According to PBE, a (100)-oriented surface of Sn2SSe in No. 31 (4.1 Å thin film) has a mean distance to the nearest neighbour of 2.657 Å, a distance between the film's outermost nuclei of 3.253 Å and a shortest distance between two atoms of 2.608 Å.

According to PBEsol, B substituting for C in Ti2CSn MAX phase in P63/mmc (under +1.6% of biaxial strain in the (0001) plane (on the ordered crystal's own axes), 25% B) has a lattice constant a of 3.190 Å, a lattice constant c of 13.60 Å, a mean distance from the doped site to its 6 nearest neighbours of 2.181 Å and a change in volume per atom of 0.628 %.

At the LDA (VWN) level, AlCuNi in No. 156 shows a density of states within about 0.4 eV of the Fermi level of 0.590 states/eV per atom.

In experiments on NbN (phase not stated), the work function is 3.92 eV. At the PBEsol level, a (11-20)-oriented surface of WC-type niobium nitride (8.9 Å thin film) shows a work function of 4.1 eV.